Simulation summary

amorphous ternary oxide containing indium and zinc in a mole ratio of 2 to 1, O atom (bonded to 4 In; 2.84 Å from the defect) at an O vacancy (charge +2; the missing O was bonded to 3 In; nearest metals In at 2.4 Å, In at 2.5 Å, Zn at 2.8 Å, In at 3.2 Å and In at 3.4 Å) | r2SCAN (remark: such values missed their lab check; a learned potential made the glass) | quadrupole coupling C_Q of ¹⁷O: 3.60 MHz | field-gradient asymmetry η: 0.69
amorphous ternary oxide containing indium and gallium in a mole ratio of 1 to 5, O atom (bonded to 1 In and 2 Ga at 1.81 to 2.13 Å), quenched structure 8, no defects | r2SCAN with semicore states (remark: such values missed their lab check; a learned potential made the glass) | quadrupole coupling C_Q of ¹⁷O: 7.29 MHz
amorphous ternary oxide containing gallium and zinc in a mole ratio of 2 to 1, O atom (bonded to 3 Ga; 2.44 Å from the defect) at an O vacancy (charge 0; the missing O was bonded to 2 Ga and 1 Zn; nearest metals Ga at 1.4 Å, Zn at 1.7 Å, Ga at 1.8 Å, Zn at 3.3 Å and Ga at 3.5 Å) | HSE06 on r2SCAN geometries (remark: such values missed their lab check; a learned potential made the glass) | quadrupole coupling C_Q of ¹⁷O: -5.45 MHz
amorphous In-Ga-Zn oxide (In:Ga:Zn = 2:1:3), O atom (bonded to 2 In, 1 Ga and 1 Zn; to 1 In, 1 Ga and 1 Zn without the defect; 2.87 Å from the defect) at an O vacancy (charge +2; the missing O was bonded to 3 In and 1 Zn; nearest metals In at 2.3 Å, In at 2.3 Å, In at 2.4 Å, Zn at 2.8 Å and Zn at 3.3 Å) | LAK on r2SCAN geometries (remark: such values missed their lab check; a learned potential made the glass) | quadrupole coupling C_Q of ¹⁷O: -3.24 MHz
am-In2O3, O atom (bonded to 3 In; 3.62 Å from the defect) at interstitial H (charge -1; as H on metal; nearest metals In at 1.9 Å, In at 2.0 Å, In at 2.9 Å, In at 3.3 Å and In at 3.4 Å) | HSE06 on r2SCAN geometries (remark: such values missed their lab check; a learned potential made the glass; the structure isn't a minimum in HSE06; usually not the lowest form at this charge) | quadrupole coupling C_Q of ¹⁷O: 5.56 MHz
amorphous Ga-Zn oxide (Ga:Zn = 5:1), O atom (bonded to 2 Ga and 1 Zn; 2.85 Å from the defect) at interstitial H (charge -1; as a hydroxyl; nearest metals Ga at 2.3 Å, Ga at 2.4 Å, Ga at 2.6 Å, Ga at 2.7 Å and Zn at 3.1 Å) | r2SCAN (remark: such values missed their lab check; a learned potential made the glass; metals trap two of the electrons) | quadrupole coupling C_Q of ¹⁷O: 5.59 MHz | field-gradient asymmetry η: 0.41
amorphous oxide with a metal composition of In:Ga:Zn = 5:1:6, O atom (bonded to 2 In and 2 Zn; 2.85 Å from the defect) at interstitial H (charge -1; as H on metal; nearest metals In at 1.8 Å, Ga at 2.2 Å, Zn at 2.6 Å, Zn at 2.7 Å and Ga at 2.9 Å) | HSE06 on r2SCAN geometries (remark: such values missed their lab check; a learned potential made the glass; usually not the lowest form at this charge) | quadrupole coupling C_Q of ¹⁷O: -3.05 MHz
amorphous ternary oxide containing gallium and zinc in a mole ratio of 1 to 5, O atom (bonded to 4 Zn; 3.22 Å from the defect) at an O vacancy (charge +2; the missing O was bonded to 5 Zn; nearest metals Zn at 2.3 Å, Zn at 2.3 Å, Zn at 2.4 Å, Zn at 2.6 Å and Zn at 2.7 Å) | HSE06 on r2SCAN geometries (remark: such values missed their lab check; a learned potential made the glass; includes a lasting rearrangement of the glass) | quadrupole coupling C_Q of ¹⁷O: 1.14 MHz
amorphous In-Ga oxide (In:Ga = 2:1), O atom (bonded to 1 In and 2 Ga; 2.95 Å from the defect) at an O vacancy holding one H (charge +1; as H on metal; the missing O was bonded to 4 In; nearest metals In at 2.2 Å, In at 2.2 Å, In at 2.5 Å, In at 2.6 Å and Ga at 3.6 Å) | r2SCAN (remark: such values missed their lab check; a learned potential made the glass) | quadrupole coupling C_Q of ¹⁷O: 5.56 MHz | field-gradient asymmetry η: 0.23
amorphous oxide with a metal composition of In:Ga:Zn = 2:1:2, O atom (bonded to 3 In and 1 Ga; 3.93 Å from the defect) at interstitial H (charge -1; as a hydroxyl; nearest metals Zn at 2.6 Å, Zn at 2.7 Å, In at 2.7 Å, Ga at 3.0 Å and Zn at 3.2 Å) | LAK on r2SCAN geometries (remark: such values missed their lab check; a learned potential made the glass; it may ionize in a larger cell; metals trap two of the electrons, and in HSE06 such forms are almost never as stable as charge +1; includes a lasting rearrangement of the glass) | quadrupole coupling C_Q of ¹⁷O: 3.13 MHz
amorphous ternary oxide containing indium and zinc in a mole ratio of 1 to 2, O atom (bonded to 4 Zn; 3.60 Å from the defect) at interstitial H (charge -1; as a hydroxyl; nearest metals In at 2.4 Å, Zn at 2.5 Å, Zn at 2.5 Å, In at 2.6 Å and Zn at 3.4 Å) | r2SCAN (remark: such values missed their lab check; a learned potential made the glass; it may ionize in a larger cell; metals trap two of the electrons, and in HSE06 such forms are almost never as stable as charge +1) | quadrupole coupling C_Q of ¹⁷O: 2.66 MHz | field-gradient asymmetry η: 0.81
amorphous oxide with a metal composition of In:Ga:Zn = 4:1:1, O atom (bonded to 4 In; 2.97 Å from the defect) at interstitial H (charge +1; as a hydroxyl; nearest metals Ga at 2.7 Å, Ga at 2.7 Å, In at 2.8 Å, In at 2.8 Å and In at 3.0 Å) | r2SCAN (remark: such values missed their lab check; a learned potential made the glass) | quadrupole coupling C_Q of ¹⁷O: -1.63 MHz | field-gradient asymmetry η: 0.87
amorphous Ga-Zn oxide (Ga:Zn = 1:1), O atom (bonded to 2 Ga and 1 Zn; 3.22 Å from the defect) at interstitial H (charge -1; as a hydroxyl; nearest metals Zn at 2.5 Å, Zn at 2.6 Å, Zn at 3.0 Å, Ga at 3.0 Å and Zn at 3.2 Å) | HSE06 on r2SCAN geometries (remark: such values missed their lab check; a learned potential made the glass; metals trap two of the electrons) | quadrupole coupling C_Q of ¹⁷O: 4.37 MHz
amorphous oxide with a metal composition of In:Ga:Zn = 3:2:1, O atom (bonded to 2 In and 1 Ga; 3.71 Å from the defect) at an O vacancy holding one H (charge +1; as H on metal; the missing O was bonded to 2 In, 1 Ga and 1 Zn; nearest metals Ga at 1.8 Å, Zn at 2.1 Å, In at 2.2 Å, In at 2.5 Å and In at 3.4 Å) | r2SCAN (remark: such values missed their lab check; a learned potential made the glass) | quadrupole coupling C_Q of ¹⁷O: 4.46 MHz | field-gradient asymmetry η: 0.67
amorphous Ga-Zn oxide (Ga:Zn = 1:2), O atom (bonded to 2 Ga and 2 Zn; 3.06 Å from the defect) at an O vacancy holding two H (charge +2; as one H on metal and a hydroxyl; the missing O was bonded to 4 Zn; nearest metals Zn at 1.8 Å, Zn at 1.9 Å, Zn at 2.1 Å, Zn at 2.4 Å and Zn at 3.4 Å) | HSE06 on r2SCAN geometries (remark: such values missed their lab check; a learned potential made the glass) | quadrupole coupling C_Q of ¹⁷O: 2.11 MHz
amorphous ternary oxide containing indium and zinc in a mole ratio of 5 to 1, O atom (bonded to 4 In; 3.28 Å from the defect) at an O vacancy (charge +2; the missing O was bonded to 3 In and 1 Zn; nearest metals In at 2.2 Å, In at 2.3 Å, Zn at 2.7 Å, In at 2.7 Å and In at 3.4 Å) | r2SCAN (remark: such values missed their lab check; a learned potential made the glass) | quadrupole coupling C_Q of ¹⁷O: -2.25 MHz | field-gradient asymmetry η: 0.76
amorphous oxide with a metal composition of In:Ga:Zn = 2:3:1, O atom (bonded to 2 In and 1 Ga at 1.86 to 2.09 Å), quenched structure 5, no defects | r2SCAN with semicore states (remark: such values missed their lab check; a learned potential made the glass) | quadrupole coupling C_Q of ¹⁷O: 5.83 MHz
amorphous ternary oxide containing indium and gallium in a mole ratio of 3 to 1, O atom (bonded to 1 In and 2 Ga; 3.20 Å from the defect) at interstitial H (charge +1; as a hydroxyl; nearest metals In at 2.6 Å, In at 2.6 Å, In at 2.6 Å, In at 2.8 Å and In at 3.2 Å) | LAK on r2SCAN geometries (remark: such values missed their lab check; a learned potential made the glass; includes a lasting rearrangement of the glass) | quadrupole coupling C_Q of ¹⁷O: 4.96 MHz
amorphous oxide with a metal composition of In:Ga:Zn = 1:4:1, O atom (bonded to 2 In and 2 Ga; 2.92 Å from the defect) at interstitial H (charge -1; as H on metal; nearest metals In at 1.9 Å, Ga at 1.9 Å, Zn at 2.6 Å, Ga at 2.8 Å and Zn at 3.1 Å) | LAK on r2SCAN geometries (remark: such values missed their lab check; a learned potential made the glass; usually not the lowest form at this charge; includes a lasting rearrangement of the glass) | quadrupole coupling C_Q of ¹⁷O: -3.06 MHz
amorphous oxide with a metal composition of In:Ga:Zn = 1:3:6, O atom (neighbours Ga at 1.90 Å (which has 5 O), Zn at 1.95 Å (4 O), In at 2.13 Å (5 O), Zn at 2.48 Å (4 O); 2.6 Å from the defect) at an O vacancy holding two H (charge 0; as two H on metals; the missing O was bonded to 3 In and 1 Zn; nearest metals Zn at 2.3 Å, In at 2.3 Å, In at 2.4 Å, In at 2.5 Å and In at 3.0 Å) | r2SCAN (remark: such values missed their lab check; a learned potential made the glass) | quadrupole coupling C_Q of ¹⁷O: 2.99 MHz | field-gradient asymmetry η: 0.30
amorphous In-Ga-Zn oxide (In:Ga:Zn = 1:2:1), O atom (bonded to 2 In and 2 Ga; 3.37 Å from the defect) at interstitial H (charge +1; as a hydroxyl; nearest metals Zn at 2.2 Å, Zn at 2.6 Å, Ga at 2.7 Å, Ga at 2.8 Å and In at 2.9 Å) | HSE06 on r2SCAN geometries (remark: such values missed their lab check; a learned potential made the glass) | quadrupole coupling C_Q of ¹⁷O: -2.74 MHz
amorphous oxide with a metal composition of In:Ga:Zn = 3:1:1, O atom (bonded to 3 In and 1 Zn; 2.87 Å from the defect) at an O vacancy (charge +2; the missing O was bonded to 2 In, 1 Ga and 1 Zn; nearest metals Zn at 2.3 Å, In at 2.5 Å, In at 2.7 Å, Ga at 2.9 Å and In at 3.1 Å) | r2SCAN (remark: such values missed their lab check; a learned potential made the glass) | quadrupole coupling C_Q of ¹⁷O: 1.50 MHz | field-gradient asymmetry η: 0.66
amorphous InGaZnO4 (cooled at 3 K/ps), O atom (bonded to 2 In and 2 Ga; 3.34 Å from the defect) at an O vacancy (charge 0; the missing O was bonded to 1 In, 1 Ga and 1 Zn; nearest metals Ga at 1.6 Å, Zn at 1.6 Å, In at 1.9 Å, Ga at 3.5 Å and Ga at 3.6 Å) | r2SCAN (remark: such values missed their lab check; a learned potential made the glass) | quadrupole coupling C_Q of ¹⁷O: 2.23 MHz | field-gradient asymmetry η: 0.63
amorphous In-Ga-Zn oxide (In:Ga:Zn = 10:1:1), O atom (bonded to 4 In; 2.61 Å from the defect) at interstitial H (charge +1; as a hydroxyl; nearest metals In at 2.5 Å, In at 2.6 Å, In at 2.6 Å, In at 2.8 Å and In at 3.1 Å) | HSE06 on r2SCAN geometries (remark: such values missed their lab check; a learned potential made the glass; includes a lasting rearrangement of the glass) | quadrupole coupling C_Q of ¹⁷O: -3.68 MHz